{"formula": "Sn3SiO8", "sg": "R-3", "case": "-0.5% biaxial strain in the (0001) plane", "xc": "rigid-ion Morse (force field)", "energy relative to the unstrained structure [meV per atom]": 0.928, "mean in-plane stress σ∥ (positive = tensile) [GPa]": -2.917}
{"formula": "Bi2TeSe", "sg": "P3m1, No. 156", "case": "-1% biaxial strain in the (0001) plane", "xc": "PET-OMat-S+D3(BJ) (machine-learned potential)", "energy relative to the unstrained structure [meV per atom]": 0.985, "mean in-plane stress σ∥ (positive = tensile) [GPa]": -0.486}
{"formula": "Mo6IrAu", "sg": "Pm-3, No. 200", "case": "+1% biaxial strain in the (110) plane", "xc": "PET-OMAD-S (machine-learned potential)", "energy relative to the unstrained structure [meV per atom]": 3.311, "mean in-plane stress σ∥ (positive = tensile) [GPa]": 3.471}
{"formula": "cubic LaAlO3", "sg": "Pm-3m", "case": "+0.8% biaxial strain in the (001) plane", "xc": "r²SCAN+rVV10", "energy relative to the unstrained structure [meV per atom]": 1.497, "mean in-plane stress σ∥ (positive = tensile) [GPa]": 3.199}
{"formula": "TiNbN2", "sg": "P4/mmm, No. 123", "case": "-1% uniaxial strain along [100]", "xc": "rVV10", "remark": "doubtful", "energy relative to the unstrained structure [meV per atom]": 0.925}
{"formula": "Si5C3", "sg": "Cm, No. 8", "case": "+1.5% shear strain between [001] and [010]", "xc": "PET-MAD-S 1.6 (machine-learned potential)", "energy relative to the unstrained structure [meV per atom]": 1.070, "τ_shear [GPa]": 1.937}
{"formula": "WCrGe2Si2", "sg": "Amm2, No. 38", "case": "+1% biaxial strain in the (100) plane", "xc": "r²SCAN", "energy relative to the unstrained structure [meV per atom]": 3.978, "mean in-plane stress σ∥ (positive = tensile) [GPa]": 4.591}
{"formula": "AgCl", "sg": "F-43m", "case": "+1% uniaxial strain along [110]", "xc": "RPBE", "energy relative to the unstrained structure [meV per atom]": -0.009, "longitudinal stress in uniaxial tension (+) or compression (−) [GPa]": 0.127}
{"formula": "InGaP2", "sg": "P3m1, No. 156", "case": "+1% uniaxial strain along [11-20]", "xc": "PBE+D3(BJ)", "energy relative to the unstrained structure [meV per atom]": 0.709, "longitudinal stress in uniaxial tension (+) or compression (−) [GPa]": 0.962}
{"formula": "CoAgCu6", "sg": "P4/mmm", "case": "-3% biaxial strain in the (001) plane, other dimensions held", "xc": "SevenNet-0 (machine-learned potential)", "energy relative to the unstrained structure [meV per atom]": 21.73, "mean in-plane stress σ∥ (positive = tensile) [GPa]": -10.26}
{"formula": "InAlO3", "sg": "R32, No. 155", "case": "-3% biaxial strain in the (0001) plane", "xc": "GGA-PBEsol", "energy relative to the unstrained structure [meV per atom]": 26.80, "mean in-plane stress σ∥ (positive = tensile) [GPa]": -13.66}
{"formula": "In3GaAs4", "sg": "R3m, No. 160", "case": "+3.6% uniaxial strain along [0001], other dimensions held", "xc": "GGA-PBE", "energy relative to the unstrained structure [meV per atom]": 10.70, "longitudinal stress in uniaxial tension (+) or compression (−) [GPa]": 3.305}
{"formula": "Cu6ZnGe", "sg": "P-6m2", "case": "+2% uniaxial strain along [0001], other dimensions held", "xc": "PET-OMAD-S (machine-learned potential)", "energy relative to the unstrained structure [meV per atom]": 3.217, "longitudinal stress in uniaxial tension (+) or compression (−) [GPa]": 4.132}
{"formula": "PbBe2Ge2", "sg": "P4/nmm, No. 129", "case": "+4.5% uniaxial strain along [100], other dimensions held", "xc": "LDA", "energy relative to the unstrained structure [meV per atom]": 10.12, "longitudinal stress in uniaxial tension (+) or compression (−) [GPa]": 4.140}
{"formula": "HfWTi2O8", "sg": "Cmmm, No. 65", "case": "-3% uniaxial strain along [100]", "xc": "PET-OMat-S (machine-learned potential)", "energy relative to the unstrained structure [meV per atom]": 14.39, "longitudinal stress in uniaxial tension (+) or compression (−) [GPa]": -13.58}
{"formula": "In2TeSe", "case": "sheet, +2.25% biaxial strain in its plane", "xc": "GGA-PBE", "energy relative to the unstrained structure [meV per atom]": 7.318, "mean in-plane 2D stress (positive = tensile) [N/m]": 1.196}
{"formula": "MnCoNi6", "sg": "P4/mmm, No. 123", "case": "+1.6% biaxial strain in the (001) plane, other dimensions held", "xc": "AM05", "remark": "doubtful: it includes the strain energy of another functional's geometry", "energy relative to the unstrained structure [meV per atom]": 10.33}
{"formula": "YSc2AlN4", "sg": "I-4m2, No. 119", "case": "+1.5% uniaxial strain along [100]", "xc": "GGA-PBE", "energy relative to the unstrained structure [meV per atom]": 2.138, "longitudinal stress in uniaxial tension (+) or compression (−) [GPa]": 3.899}
{"formula": "GaP (gallium phosphide)", "sg": "R-3m, No. 166", "case": "-1.5% biaxial strain in the (0001) plane", "xc": "r²SCAN", "energy relative to the unstrained structure [meV per atom]": 5.967, "mean in-plane stress σ∥ (positive = tensile) [GPa]": -3.125}
{"formula": "Ba2TiSnO6", "sg": "Pmm2, No. 25", "case": "-0.5% biaxial strain in the (010) plane", "xc": "rigid-ion Morse (force field)", "remark": "doubtful", "energy relative to the unstrained structure [meV per atom]": 0.544, "mean in-plane stress σ∥ (positive = tensile) [GPa]": -1.303}
{"formula": "WS2 (tungsten disulfide)", "sg": "P63/mmc, No. 194", "case": "-2% biaxial strain in the (0001) plane", "xc": "PBE+D3(BJ)", "energy relative to the unstrained structure [meV per atom]": 13.71, "mean in-plane stress σ∥ (positive = tensile) [GPa]": -6.527}
{"formula": "Sn3Ge4Si3", "sg": "Cm, No. 8", "case": "+3% biaxial strain in the (11-20) plane, other dimensions held", "xc": "r²SCAN", "energy relative to the unstrained structure [meV per atom]": 20.46, "mean in-plane stress σ∥ (positive = tensile) [GPa]": 4.208}
{"formula": "ScAl5N6", "sg": "C2/m, No. 12", "case": "-2% uniaxial strain along [010]", "xc": "PET-OMat-S+D3(BJ) (machine-learned potential)", "energy relative to the unstrained structure [meV per atom]": 5.595, "longitudinal stress in uniaxial tension (+) or compression (−) [GPa]": -10.39}
{"formula": "Sb2Se3 (antimony selenide)", "case": "sheet, +2% biaxial strain in its plane", "xc": "SevenNet-0 (machine-learned potential)", "energy relative to the unstrained structure [meV per atom]": 2.509, "mean in-plane 2D stress (positive = tensile) [N/m]": 0.424}
{"formula": "2H-AuAlO2", "sg": "P63/mmc", "case": "+1% biaxial strain in the (0001) plane", "xc": "SevenNet-0 (machine-learned potential)", "energy relative to the unstrained structure [meV per atom]": 1.999, "mean in-plane stress σ∥ (positive = tensile) [GPa]": 2.751}
{"formula": "Hf3SSe5", "sg": "R3, No. 146", "case": "+1% biaxial strain in the (0001) plane", "xc": "r²SCAN+D3(BJ)", "energy relative to the unstrained structure [meV per atom]": 2.189, "mean in-plane stress σ∥ (positive = tensile) [GPa]": 1.477}
{"formula": "KIn2CSb", "sg": "P4mm, No. 99", "case": "-1.5% biaxial strain in the (001) plane", "xc": "GGA-PBE", "energy relative to the unstrained structure [meV per atom]": 2.603, "mean in-plane stress σ∥ (positive = tensile) [GPa]": -0.849}
{"formula": "Ga5P2As2Sb", "sg": "I-4m2, No. 119", "case": "+3.6% biaxial strain in the (001) plane", "xc": "GFN1-xTB (tight binding)", "energy relative to the unstrained structure [meV per atom]": 15.74, "mean in-plane stress σ∥ (positive = tensile) [GPa]": 2.738}
{"formula": "ZrCo6Ge3Si3", "sg": "P-6m2, No. 187", "case": "+1.6% uniaxial strain along [1-100], other dimensions held", "xc": "MACE-MPA-0 (machine-learned potential)", "energy relative to the unstrained structure [meV per atom]": 2.936, "longitudinal stress in uniaxial tension (+) or compression (−) [GPa]": 4.535}
{"formula": "Zr2MoN3", "sg": "P-3m1", "case": "+1% biaxial strain in the (0001) plane", "xc": "PET-OMAD-S (machine-learned potential)", "energy relative to the unstrained structure [meV per atom]": 3.073, "mean in-plane stress σ∥ (positive = tensile) [GPa]": 4.334}
{"formula": "MoS2 (molybdenum disulfide)", "case": "sheet, +1% uniaxial strain along a shortest lattice vector", "xc": "MACE-MPA-0 (machine-learned potential)", "energy relative to the unstrained structure [meV per atom]": 1.324, "2D uniaxial stress σ (positive in tension) [N/m]": 1.410}
{"formula": "P4S3Se3", "sg": "Cm", "case": "+1.2% biaxial strain in the (001) plane", "xc": "PBE+D3(BJ)", "energy relative to the unstrained structure [meV per atom]": 1.308, "mean in-plane stress σ∥ (positive = tensile) [GPa]": 1.044}